## SrSi6N8 (Imm2), O replacing N (O_{N}) (site 1 of 3), 1 out of 16
GGA-PBEsol results
lattice constant a: 7.903 Å
lattice constant b: 9.203 Å
lattice constant c: 4.839 Å
mean distance from the doped site to its 2 nearest neighbours: 1.680 Å
change in volume per atom: -0.315 %

## HfMoN2(11-20) slab (P-6m2), thickness t = 5.9 Å
GGA-PBE results
density of states within about 0.2 eV of the Fermi level: 0.631 states/eV per atom

## Zn5S2Se2Te(100) slab (Imm2), thickness t = 4.0 Å
GGA-PBE results
calculated band gap: 2.33 eV

## TaNbP2(010) slab (Pc), thickness t = 14.1 Å
GGA-PBE results
electron affinity: 4.06 eV

## ScB3O6 (C2), Mg replacing Sc (Mg_{Sc}), 1 out of 4
GGA-PBE results
lattice constant a: 6.179 Å
lattice constant b: 5.976 Å
lattice constant c: 6.487 Å
mean distance from the doped site to its 6 nearest neighbours: 2.235 Å
change in volume per atom: 0.421 %

## Ti2NbVO8 (P1)
PET-OMat-S (machine-learned potential) results
volume: 11.3 Å³ per atom

## NbSnS3Se (Cm), isolated sheet, 2 monolayers
rVV10 results
ionization potential: 5.76 eV

## Al2PAs (R3m), S replacing As (S_{As}), 1 out of 7
LAK results
calculated widest gap near the Fermi level: 2.266 eV
calculated gap between filled and empty levels: 0.000 eV